Computed values

When the (100) surface plane of vanadium(III) oxyfluoride in P4_12_12, No. 92 (9.2 Å thick) is calculated with GGA-PBEsol, the computed bandgap energy is 0.0 eV.
We ran r²SCAN on the (100) surface plane of Pd5Se in C2/m, No. 12 (15.4 Å thick) and found that its computed bandgap energy is 0.0 eV.
When the (111) surface plane of Pu3Ga in Pm-3m, No. 221 (10.3 Å thick) is calculated with DFT-LDA (remark: not the ground state), the computed bandgap energy is 0.0 eV.
When the (0001) surface plane of Fe2Ir3 in R-3m, No. 166 (10.6 Å thick) is calculated with r²SCAN, the computed bandgap energy is 0.0 eV.
We ran HSE06+D3(BJ) on ordered PtSe0.5S1.5 in P-3m1, No. 164 and found that its computed bandgap energy is 0.8 eV.
We ran HSE on the (100) surface plane of TlCu3S2 in C2/m, No. 12 (13.3 Å thick) and found that its computed bandgap energy is 1.0 eV.
We ran HISS on the (101) surface plane of ordered NbW0.8Mo0.2 in P4/mmm, No. 123 (12.6 Å thick) and found that its computed bandgap energy is 0.0 eV.
When Cu2NiAu3Ag3In6 in R3, No. 146 is calculated with BLYP, the computed bandgap energy is 0.0 eV.